Q: What does r2SCAN give for Ti19O30 (P1) (remark: the magnetic order is undecided)?
A: The largest atomic moment is 0.26 μB, the magnetisation is 0.02 T, the size of the spin polarisation at Fermi level is 9 % and the lead of parallel spins over the best other order is -2 meV per magnetic atom.

Q: What does r2SCAN give for intermetallic Ta$_6$Fe$_7$ (R3m, no. 160)?
A: The largest atomic moment is 2.75 μB, the magnetisation is 0.15 T, the size of the spin polarisation at Fermi level is 29 % and the lead of parallel spins over the best other order is -76.5 meV per magnetic atom.